Calculated properties

dicobalt hexacarbonyl tert-butylacetylene adsorbed on hydroxylated hexagonal La2O3(0001), with 10.0 OH per nm², coverage 0.83 per nm², intact by r2SCAN+rVV10 (remark: one of several forms of this termination; the surface is metastable, as it has a lower form; a bond of the surface opens) => slab deformation energy 2.25 eV, adsorbate contribution to the deformation energy 1.95 eV, interaction energy (E<sub>int</sub>) of the distorted fragments, adsorbate and surface -5.97 eV, ΔE<sub>c</sub>,nl on adsorption (nonlocal dispersion term) -0.84 eV
CO adsorbed on fluorinated α-Al2O3(1-102), with 8.2 terminal F and 8.2 bridging F per nm², coverage 0.82 per nm², intact by r2SCAN+rVV10 (remark: the surface is metastable, as it has a lower form) => slab deformation energy 0.03 eV, adsorbate contribution to the deformation energy 0.00 eV, interaction energy (E<sub>int</sub>) of the distorted fragments, adsorbate and surface -0.22 eV, ΔE<sub>c</sub>,nl on adsorption (nonlocal dispersion term) -0.10 eV, zero-point energy change upon adsorption (ΔZPE) 0.03 eV, maximum adsorbate vibrational wavenumber (harmonic approximation) 2213 cm^-1
Ta(NtBu)(NEt2)3 adsorbed on hydroxylated bixbyite In2O3(111), with 3.4 bridging OH per nm², coverage 0.56 per nm², intact by r2SCAN+rVV10 => slab deformation energy 0.03 eV, adsorbate contribution to the deformation energy 0.12 eV, interaction energy (E<sub>int</sub>) of the distorted fragments, adsorbate and surface -1.71 eV, ΔE<sub>c</sub>,nl on adsorption (nonlocal dispersion term) -1.00 eV
SiH3(NMe2) adsorbed on α-cristobalite SiO2(101) with 4.9 OCH3 per nm², coverage 0.61 per nm², intact by r2SCAN+rVV10 (remark: at best metastable, as a reacted form is lower in r2SCAN+rVV10) => slab deformation energy 0.09 eV, adsorbate contribution to the deformation energy 0.01 eV, interaction energy (E<sub>int</sub>) of the distorted fragments, adsorbate and surface -0.53 eV, ΔE<sub>c</sub>,nl on adsorption (nonlocal dispersion term) -0.31 eV